Calculated properties

Co(CO) on the Co/Si-terminated CoSi(100) surface at an initial Si adatom coverage of 12.8 nm⁻², lateral cell area: 1.17 nm²; r2SCAN+rVV10//rev-vdW-DF2 (remark: the same calculation in rev-vdW-DF2 missed its lab check on clean surfaces; the slab's lower magnetic state isn't used); E_form using solid Co and CH4, H2O and H2 gases as references 1.12 eV
TiO2 with a rutile-type crystal structure, (101) film strained 50% of the way to the lattice of SnO2, space group P1, the ideal rutile cell's axes, single domain at 0 K and fixed strain; r2SCAN+rVV10 with PBEsol's Born charges and ε∞ (remark: this method missed its lab check; its symmetry isn't settled; undoped rutile TiO2 comes out much too soft); through-thickness large-signal dielectric constant κ for a ±1 MV/cm field swing 341; electric-field-induced polarisation at 1 MV/cm along the stiffer of the two film-normal directions 29.99 μC/cm2; stored energy density U (E = 1 MV/cm, out of plane, stiffer polarity) 15.51 J/cm³